parallel-stacked bilayer BN sliding from the Ab Bc to the Ab Ca configuration (biaxially strained by -2%, stacking written from the bottom layer up, anion sites capitalized) was studied in DFT-LDA (remark: not checked against measurements), where its lattice constant (fixed at the monolayer value under this strain) equals 2.440 Å, its change in electrostatic potential difference across the slab (vacuum above minus vacuum below) equals -271.2 mV, its switchable P_2D (half the absolute change in vertical dipole per area) equals 1.201 pC/m, its activation energy for interlayer sliding equals 4.22 meV per unit cell, its area-normalised energy barrier to interlayer sliding equals 0.818 meV/Å² and its critical shear stress for interlayer sliding equals 289 MPa. a 5-layer stack of WS2 in AbA CaC BcB CaC AbA stacking (site order: bottom to top, uppercase = anion) was studied in optB86b-vdW (remark: not checked against measurements), where its in-plane lattice parameter a constrained to the monolayer value equals 3.168 Å, its per-interface interlayer cohesive energy equals 25.10 meV/Å², its potential step ΔV (upper minus lower vacuum) equals 0.0 mV and its 2D electric polarization along the upward surface normal equals 0.000 pC/m. a 4-layer stack of MoS2 in AbA CaC AbA BaB stacking (sites lettered from the bottom, anions in capitals) was studied in optB86b-vdW (remark: not checked against measurements), where its in-plane lattice parameter a constrained to the monolayer value equals 3.161 Å, its per-interface interlayer cohesive energy equals 25.25 meV/Å², its potential step ΔV (upper minus lower vacuum) equals -0.2 mV and its 2D electric polarization along the upward surface normal equals -0.002 pC/m. Within DFT-LDA, a three-layer MoSe2/WSe2/WSe2 vdW heterostack with MoSe2 at the bottom and stacking order AbA-CaC-AbA (sites labeled bottom to top, uppercase for anions and lowercase for cations, strained to the same lattice parameter) (remark: not checked against measurements) is found to have a cell parameter a of 3.250 Å, a potential step ΔV (upper minus lower vacuum) of 47.5 mV and a 2D electric polarization along the upward surface normal of 0.421 pC/m.